{"compound": "single Au adatom on a freestanding 1T-ZrSe2 monolayer", "method": "HSE06", "remark": "not checked against measurements", "binding energy of the free neutral atom to the sheet (positive if bound) [eV]": 1.27}
{"compound": "S adsorbed on a freestanding phosphorene monolayer", "method": "HSE06", "remark": "not checked against measurements", "binding energy of the free neutral atom to the sheet (positive if bound) [eV]": 2.79}
{"compound": "single-atom S adsorbate on free-standing puckered GeS monolayer", "method": "r²SCAN+rVV10", "remark": "not checked against measurements", "binding energy of the free neutral atom to the sheet (positive if bound) [eV]": 3.00}
{"compound": "Se atom at an interstitial site inside a suspended 2H-WSe2 monolayer", "method": "HSE06", "remark": "the same atoms are lower as another defect; not checked against measurements", "binding energy of the free neutral atom to the sheet (positive if bound) [eV]": -4.01}
{"compound": "interstitial of Cl within the atomic layer of free-standing single-layer BiOCl", "method": "HSE06", "remark": "the same atoms are lower as another defect; not checked against measurements", "binding energy of the free neutral atom to the sheet (positive if bound) [eV]": -3.30}
{"compound": "substrate-free 1L 2H-MoS2 with one K adatom", "method": "r²SCAN+rVV10", "remark": "depends on the cell's size; not checked against measurements", "binding energy of the free neutral atom to the sheet (positive if bound) [eV]": 2.06}
{"compound": "an adatom of Sb on free-standing monolayer 1T-SnS2", "method": "rev-vdW-DF2", "remark": "depends on the cell's size; a carrier spreads over the cell; not checked against measurements", "binding energy of the free neutral atom to the sheet (positive if bound) [eV]": 1.74}
{"compound": "single-atom H adsorbate on free-standing puckered GeSe monolayer", "method": "r²SCAN+rVV10", "remark": "not checked against measurements", "binding energy of the free neutral atom to the sheet (positive if bound) [eV]": 1.33}
{"compound": "an adatom of Ti on the Se face on free-standing monolayer MoSSe (Janus 2H)", "method": "rev-vdW-DF2", "remark": "the same atoms are lower as another defect; not checked against measurements", "binding energy of the free neutral atom to the sheet (positive if bound) [eV]": 2.10}
{"compound": "interstitial N inside the layer in free-standing monolayer MoSi2N4", "method": "HSE06", "remark": "the same atoms are lower as another defect; not checked against measurements", "binding energy of the free neutral atom to the sheet (positive if bound) [eV]": -1.27}
{"compound": "O atom at an interstitial site inside a suspended 2H-MoTe2 monolayer", "method": "r²SCAN+rVV10", "remark": "not checked against measurements", "binding energy of the free neutral atom to the sheet (positive if bound) [eV]": 3.52}
{"compound": "substrate-free 1L 2H-MoSe2 with one P adatom", "method": "r²SCAN+rVV10", "remark": "the same atoms are lower as another defect; not checked against measurements", "binding energy of the free neutral atom to the sheet (positive if bound) [eV]": 0.53}
{"compound": "substrate-free 1L 2H-WS2 with one Cu adatom", "method": "HSE06", "remark": "not checked against measurements", "binding energy of the free neutral atom to the sheet (positive if bound) [eV]": 0.62}
{"compound": "extra H atom on the surface of free-standing pentagonal monolayer PdS2", "method": "rev-vdW-DF2", "remark": "not checked against measurements", "binding energy of the free neutral atom to the sheet (positive if bound) [eV]": 1.48}
{"compound": "Sb_ad on free-standing ML InSe", "method": "HSE06", "remark": "lacks dispersion, which matters here; not checked against measurements", "binding energy of the free neutral atom to the sheet (positive if bound) [eV]": 0.05}
{"compound": "Se interstitial inside the layer of free-standing monolayer 1T-PtSe2", "method": "r²SCAN+rVV10", "remark": "depends on the cell's size; the same atoms are lower as another defect; not checked against measurements", "binding energy of the free neutral atom to the sheet (positive if bound) [eV]": -0.14}
{"compound": "an adatom of Ni on free-standing monolayer 1T-HfSe2", "method": "rev-vdW-DF2", "remark": "not checked against measurements", "binding energy of the free neutral atom to the sheet (positive if bound) [eV]": 4.26}
{"compound": "interstitial C inside the layer in free-standing monolayer 1T-HfS2", "method": "r²SCAN+rVV10", "remark": "the same atoms are lower as another defect; not checked against measurements", "binding energy of the free neutral atom to the sheet (positive if bound) [eV]": 3.52}
{"compound": "an adatom of Cl on free-standing monolayer h-BN", "method": "rev-vdW-DF2", "remark": "not checked against measurements", "binding energy of the free neutral atom to the sheet (positive if bound) [eV]": 0.73}
{"compound": "an adatom of Cl on free-standing monolayer SnSe (puckered)", "method": "r²SCAN+rVV10", "remark": "not checked against measurements", "binding energy of the free neutral atom to the sheet (positive if bound) [eV]": 2.41}
{"compound": "single F adatom on a freestanding 1T-SnSe2 monolayer", "method": "r²SCAN+rVV10", "remark": "the same atoms are lower as another defect; not checked against measurements", "binding energy of the free neutral atom to the sheet (positive if bound) [eV]": 2.08}
{"compound": "interstitial of Ga within the atomic layer of free-standing single-layer GaTe", "method": "r²SCAN+rVV10", "remark": "the same atoms are lower as another defect; not checked against measurements", "binding energy of the free neutral atom to the sheet (positive if bound) [eV]": 0.94}
{"compound": "Ni_ad on free-standing ML GaSe", "method": "r²SCAN+rVV10", "remark": "the same atoms are lower as another defect; not checked against measurements", "binding energy of the free neutral atom to the sheet (positive if bound) [eV]": 2.38}
{"compound": "Ti adatom on the Se side of free-standing monolayer Janus 2H-WSSe", "method": "rev-vdW-DF2", "remark": "the same atoms are lower as another defect; not checked against measurements", "binding energy of the free neutral atom to the sheet (positive if bound) [eV]": 1.70}
{"compound": "an adatom of Au on free-standing monolayer PdSe2 (pentagonal)", "method": "r²SCAN+rVV10", "remark": "depends on the cell's size; not checked against measurements", "binding energy of the free neutral atom to the sheet (positive if bound) [eV]": 1.99}
{"compound": "an adatom of K on free-standing monolayer 1T-PtS2", "method": "r²SCAN+rVV10", "remark": "not checked against measurements", "binding energy of the free neutral atom to the sheet (positive if bound) [eV]": 2.35}